Within DFT-r2SCAN, scheelite SrWO₄ (uniaxial strain ε = -0.75% along [110]) is found to have a c-axis lattice parameter of 11.96 Å, a density of 6.349 g/cm^3, an average nearest-neighbor distance of 1.917 Å, a shortest W–neighbor distance in the first coordination shell of 1.784 Å, a maximum first-shell bond length around tungsten of 1.786 Å and a mean lateral strain ε_lat of 0.227 %. When unstrained SrWO4 (scheelite, I41/a) is measured, the density is 6.354 g/cm³. When unstrained SrWO4 (tetragonal, I41/a) is measured, a = 5.411, c = 11.924 Å.

Within DFT-r2SCAN, CaAu₂GaAl (space group I4̄m2) (remark: doubtful: two programs disagree under PBEsol) is found to have a c-axis lattice parameter of 11.64 Å.